When a parallel bilayer of MgCl2 on PtS2 in AbC AbC stacking (sites lettered from the bottom, anions in capitals, strained to a common lattice) is calculated with HSE06 on r2SCAN+rVV10 geometries (remark: not checked against measurements), the VBM relative to the vacuum level above (at 0.40 of the way from Γ to K) is -6.852 eV, the share of the VBM partial charge density in layer 1 from the bottom is 98 %, the share of the VBM partial charge density in layer 2 from the bottom is 2 %, the conduction band edge at a fraction 0.46 of the Γ→M path, referenced to the vacuum level above the slab is -4.239 eV, the layer 1 character of the conduction-band minimum (bottom layer = 1) is 99 % and the layer 2 character of the conduction-band minimum (bottom layer = 1) is 1 %.
We ran rev-vdW-DF2 with spin-orbit coupling on an antiparallel bilayer of Sb2Te3 in AbCaB CbAcB stacking (site letters run upward through the stack, cations lowercase and anions uppercase) (remark: not checked against measurements; rough, as the gap is nearly or fully closed) and found that its VBM relative to the vacuum level above (at 0.08 of the way from Γ to K) is -4.819 eV, its share of the VBM partial charge density in layer 1 from the bottom is 52 %, its share of the VBM partial charge density in layer 2 from the bottom is 48 %, its zone-center conduction-band minimum (CBM) measured from the upper-surface vacuum level is -4.693 eV, its layer 1 character of the conduction-band minimum (bottom layer = 1) is 60 % and its layer 2 character of the conduction-band minimum (bottom layer = 1) is 40 %.
When a bilayer of GaSe-type GaInS2 (S-Ga-In-S from the bottom) on SnS2 in AbC AbbA stacking (site letters run upward, cations lowercase and anions uppercase, layers constrained to equal in-plane lattice constants) is calculated with DFT-LDA (remark: not checked against measurements), the absolute VBM position (referenced to the vacuum above) is -6.627 eV and the E_C − E_vac,top is -5.764 eV.
We ran DFT (PBEsol) on a one-layer AgSbP2Se6 sheet adopting the CuInP2S6 structure (relaxed from a polar start, dipole down) (remark: not checked against measurements) and found that its absolute VBM position (referenced to the vacuum above) is -5.305 eV and its E_C − E_vac,top is -4.046 eV.
When PtSSe (Se/Pt/S, bottom to top) atop monolayer ZrS2, AbC BaC stacking (site letters run upward, cations lowercase and anions uppercase, layers constrained to equal in-plane lattice constants) is calculated with optB86b-vdW (remark: not checked against measurements), the absolute VBM position (referenced to the vacuum above) is -6.517 eV and the E_C − E_vac,top is -6.268 eV.
When a bilayer of BiTeCl (Cl-Bi-Te from the bottom) on BiTeCl (Te-Bi-Cl from the bottom) in AbC AbC stacking (site letters run upward through the stack, cations lowercase and anions uppercase) is calculated with HSE06 on r2SCAN+rVV10 geometries (remark: not checked against measurements), the VBM relative to the vacuum level above (at 0.20 of the way from Γ to K) is -6.315 eV, the share of the VBM partial charge density in layer 1 from the bottom is 50 %, the share of the VBM partial charge density in layer 2 from the bottom is 50 %, the zone-center conduction-band minimum (CBM) measured from the upper-surface vacuum level is -3.947 eV, the layer 1 character of the conduction-band minimum (bottom layer = 1) is 50 % and the layer 2 character of the conduction-band minimum (bottom layer = 1) is 50 %.
We ran DFT (PBEsol) on a one-layer AgInP2Se6 sheet adopting the CuInP2S6 structure (relaxed from a polar start, dipole down) (remark: not checked against measurements; it has no polar well) and found that its absolute VBM position (referenced to the vacuum above) is -5.286 eV and its E_C − E_vac,top is -4.382 eV.
We ran rev-vdW-DF2 with spin-orbit coupling on PtSSe (Se/Pt/S, bottom to top) atop monolayer PtS2, AbC BaC stacking (site letters run upward, cations lowercase and anions uppercase, layers constrained to equal in-plane lattice constants) (remark: not checked against measurements) and found that its VBM relative to the vacuum level above (at 0.27 of the way from Γ to K) is -6.289 eV, its share of the VBM partial charge density in layer 1 from the bottom is 22 %, its share of the VBM partial charge density in layer 2 from the bottom is 78 %, its conduction band edge at a fraction 0.50 of the Γ→M path, referenced to the vacuum level above the slab is -5.494 eV, its layer 1 character of the conduction-band minimum (bottom layer = 1) is 78 % and its layer 2 character of the conduction-band minimum (bottom layer = 1) is 22 %.
We ran DFT-LDA on a 6-layer stack of BN in Ab Ca Ab Ca Ab Bc stacking (site letters run upward through the stack, cations lowercase and anions uppercase) (remark: not checked against measurements) and found that its absolute VBM position (referenced to the vacuum above) is -5.878 eV and its E_C − E_vac,top is -1.781 eV.
When a bilayer of α-In2Se3-type Al2Te3 (fourfold side down) in AbBcA BaAcB stacking (site letters run upward through the stack, cations lowercase and anions uppercase) is calculated with r2SCAN+rVV10 (remark: not checked against measurements; rough, as the gap is nearly or fully closed), the VBM with respect to the top-side vacuum level (at 0.26 of the way from Γ to M) is -5.858 eV, the share of the VBM partial charge density in layer 1 from the bottom is 0.00 %, the share of the VBM partial charge density in layer 2 from the bottom is 100 %, the CBM energy at the M point referenced to the top-surface vacuum level is -5.800 eV, the layer 1 character of the conduction-band minimum (bottom layer = 1) is 97 % and the layer 2 character of the conduction-band minimum (bottom layer = 1) is 3 %.
When an AP-stacked bilayer of GaSe-structured InTe with the AbbA BaaB stacking sequence (site letters run upward through the stack, cations lowercase and anions uppercase) is calculated with rev-vdW-DF2 with spin-orbit coupling (remark: not checked against measurements), the VBM with respect to the top-side vacuum level (at 0.14 of the way from Γ to M) is -5.159 eV, the share of the VBM partial charge density in layer 1 from the bottom is 50 %, the share of the VBM partial charge density in layer 2 from the bottom is 50 %, the CBM energy at the M point referenced to the top-surface vacuum level is -4.340 eV, the layer 1 character of the conduction-band minimum (bottom layer = 1) is 50 % and the layer 2 character of the conduction-band minimum (bottom layer = 1) is 50 %.
When a bilayer of GaSe-type GaInS2 (S-Ga-In-S from the bottom) on SnSe2 in AbC BaaB stacking (sites lettered from the bottom, anions in capitals, strained to a common lattice) is calculated with r2SCAN+rVV10 (remark: not checked against measurements), the VBM with respect to the top-side vacuum level (at 0.24 of the way from Γ to M) is -6.553 eV, the share of the VBM partial charge density in layer 1 from the bottom is 100 %, the share of the VBM partial charge density in layer 2 from the bottom is 0.00 %, the CBM energy at the M point referenced to the top-surface vacuum level is -5.544 eV, the layer 1 character of the conduction-band minimum (bottom layer = 1) is 99 % and the layer 2 character of the conduction-band minimum (bottom layer = 1) is 1 %.